Compound & Symmetry & System & observed & Theory & Electron affinity [eV] \\
\hline
ordered Ga$_{0.5}$Al$_{1.5}$O$_3$ & R$\bar{3}$, #148 & (10$\bar{1}$1) surface plane, top layer AlO, then O and AlO, from the bulk band edges & - & r2SCAN meta-GGA & 1.56 \\
antifluorite Li2Se & Fm-3m & (110) surface, ending in half a plane of Li2Se over Li2Se, from the bulk band edges & - & r2SCAN meta-GGA & 1.90 \\
Ca1 Ni1 O7 P2(001) surface & P-1, No. 2 & a half-occupied layer of O termination above a half-occupied layer of O and Ca, from the bulk band edges & - & HSE06 hybrid DFT & 3.80 \\
SnI2 & C2/m & (100) surface, ending in half a plane of Sn over I, from the bulk band edges & - & r2SCAN+rVV10 & 3.51 \\
VS & P6$_3$/mmc, #194 & (11$\bar{2}$0) surface plane, top layer S, then V, from the bulk band edges & - & r2SCAN meta-GGA & 3.72 \\
Sr2Cu(BO3)2 & P21/c & (001) surface, ending in 2 O over SrB, from the bulk band edges & - & HSE06 hybrid DFT & 2.04 \\
rocksalt YN & - & (110) surface plane, top layer half a layer of YN, then YN, from the bulk band edges & - & r2SCAN meta-GGA & 2.82 \\
Sr7CaPt2O12 & R32 & (10-11) surface, ending in O over 2 Sr, from the bulk band edges & - & HSE06 hybrid DFT & -0.33 \\
corundum-type In$_2$O$_3$ & - & (0001) surface plane, top layer In, then 3 O, from the bulk band edges & In2O3 (Ia-3): electron affinity 4.45 eV & r2SCAN meta-GGA & 4.86 \\
GaScSr$_2$Te$_5$ & Cmc2$_1$, #36 & (010) surface plane, top layer half a layer of Te, then Te, from the bulk band edges & - & HSE06 hybrid DFT & 4.46 \\
spinel In$_2$ZnO$_4$ & - & (110) surface plane, top layer half a layer of InO$_2$, then ZnInO$_2$, from the bulk band edges & - & HSE06 hybrid DFT & 4.79 \\
LiK$_3$P$_2$O$_7$ & C222$_1$, #20 & (110) surface plane, top layer O, then Li and O, from the bulk band edges & - & r2SCAN meta-GGA & 0.27 \\